DFT results

compound  space group  case  theory  remark  result  measured
CdIn$_{2}$GeAs$_{4}$  No. 121  (102) facet  r2SCAN+rVV10  -  surface energy 0.70 J/m2  -
beta-Ga2O3  C2/m  Ni on Ga's site  r2SCAN, against HSE06's band edges  -  defect's donor level, below the conduction-band bottom 2.56 eV; defect's acceptor level, above the valence-band top 2.27 eV; defect's deepest level, from the nearer band edge 1.91 eV  -
Na$_{3}$SmBr$_{6}$  No. 146  neutral vacancy on the Sm sublattice ($\mathrm{V_{Sm}}$), Sm-rich chemical potentials  r2SCAN+rVV10  -  formation energy 10.65 eV  -
Hf5Si3  P63/mcm  (0001) surface  r2SCAN  -  work function 3.41 eV  -
Ba3Ag4Sn4  Immm  (107) surface  r2SCAN  -  surface energy 0.64 J/m2  -
GeSi3O8  P3221  -  r2SCAN  -  formation energy -2.70 eV/atom  -
Bi16TiO19(SO3)7  P1  -  HSE06  -  volume 15.0 Å³/atom  -
ZrTi$_{2}$O  No. 65  (100) facet  r2SCAN+rVV10  -  surface energy 2.18 J/m2  -
CuC$_{6}$N$_{4}$H$_{6}$  No. 14  -  r2SCAN+rVV10  -  net magnetic moment 0.00 μB/atom  -
Sr$_{3}$Ga$_{4}$O$_{9}$  No. 2  Na at an interstitial site ($\mathrm{Na_{i}}$)  the study of a defect (r2SCAN, against HSE06's band edges)  -  defect's formation energy in mid-gap, under the growth that favours it -0.75 eV; interstitial's formation energy in mid-gap, from its element -1.39 eV  -
Hf$_{7}$Sn$_{8}$TcF$_{48}$  No. 225  -  r2SCAN0  -  formation energy -3.34 eV/atom  -
galena (lead monosulfide)  No. 225  -  G0W0 from r2SCAN  -  calculated band gap by G0W0 0.92 eV  band gap 0.41 eV (direct)
RbCuMnSe$_{2}$  No. 119  -  r2SCAN+rVV10  -  shear modulus 21 GPa; Young's modulus 53 GPa  -
Ti$_{8}$CO$_{4}$  No. 115  neutral vacancy on the O sublattice ($\mathrm{V_{O}}$)  r2SCAN  -  change of the net moment by a vacancy 0.00 μB  -
Ga$_{15}$RuSi$_{16}$O$_{48}$  No. 8  -  r2SCAN  the magnetic order is undecided  largest atomic moment 0.50 μB; magnetisation 0.01 T; lead of parallel spins over the best other order 0.0 meV per magnetic atom  -
Ti$_{2}$NbPd  No. 123  -  r2SCAN  -  net magnetic moment 0.00 μB/atom  -
η-Hf$_{3}$N$_{2}$  -  -  r2SCAN  -  work function of the lowest termination of the easiest face where N is richest 3.27 eV  -
MgNiIr  No. 74  -  r2SCAN+rVV10  -  formation energy -0.24 eV/atom  -
CoNiSi$_{4}$  No. 166  dilute-limit Mn incorporation  r2SCAN  -  heat of solution of Mn -0.07 eV; heat of solution of Mn at saturation 0.66 eV; change of volume by one atom of Mn 4.5 Å³  -
antiperovskite Sc$_{3}$SnC  -  (310) facet  r2SCAN+rVV10  -  work function 3.20 eV  -
SrAgAs  P63/mmc  -  r2SCAN  -  bulk modulus 55 GPa  -
TiSnO3  I4/m  (100) surface  r2SCAN  -  surface energy 0.29 J/m2  -
Pd$_{7}$TlGe$_{2}$  No. 12  (100) facet, sites: 2  RPA, on RPBE's structures  -  adsorption energy of H in the RPA -0.39 eV; adsorption energy of CO in the RPA -0.96 eV; adsorption energy of H less that of CO in the RPA 0.57 eV  -
K$_{2}$Pd$_{3}$P$_{2}$  No. 14  (011) facet  r2SCAN  on (011), S next to K and Pd, H to Pd  barrier to splitting adsorbed H2S in r2SCAN 0.11 eV; energy of H2S's fragments side by side in r2SCAN -1.42 eV; transition-state energy for splitting H2S in r2SCAN -0.536 eV  -
Zn$_{2}$Sn$_{2}$AsP$_{3}$  No. 5  -  derived from a search for surface states (r2SCAN)  may differ on a face or cut of like energy  share of the crystal's semilocal gap that the face keeps 71 %  -
Mg6SeS5  C2/m  -  the study of doping limits (r2SCAN, against HSE06's band edges)  -  n-type doping limit below the conduction-band bottom 0.05 eV; p-type doping limit above the valence-band top 0.23 eV  -
Tm3S2  R-3m  -  r2SCAN  -  formation energy -1.78 eV/atom  -
AgIrS$_{2}$  No. 166  -  HSE06 with spin-orbit coupling where it matters, averaged at 300 K, over all directions  -  mean hole mass in HSE06 0.92 mₑ  -
MgZn$_{2}$O$_{3}$  No. 36  (100) facet  r2SCAN  -  surface energy 1.19 J/m2  -
SnGeS$_{3}$  No. 14  (100) facet  r2SCAN+rVV10  -  ionization energy 5.64 eV  -
CaZn  No. 63  -  r2SCAN  -  density 3.35 g/cm³; energy above competing phases -4 meV/atom; cohesive energy 2.03 eV/atom; states at Fermi level 0.75 per eV per atom  density 3.23 g/cm³ (CrB type, X-ray density, X-ray diffraction)
CrCd$_{4}$In$_{7}$Sn$_{4}$As$_{16}$  No. 82  -  r2SCAN+rVV10  -  shear modulus 23 GPa; Young's modulus 61 GPa  -